Simulation summary

Crystal, Case, Theory, Remark, Base-10 logarithm of the rate constant for desorption of the intact molecule in s⁻¹ at 150 °C
amorphous SiO2 with 4.1×10¹⁴ OH/cm², "(2,4-dimethylpentadienyl)(ethylcyclopentadienyl)ruthenium adsorbed on a full inhibitor layer of (dimethylamino)trimethylsilane (bound by SiMe3(NMe2) + H* → SiC3H9* + C2H7N; 2.8 per nm²), less one molecule per cell,, supercell area of 1.45 nm²", transition-state theory on rev-vdW-DF2//r2SCAN+rVV10, not checked against measurements; one patch of a glass that a learned potential made; the slab has a lower form; with estimated vibrations, 11.8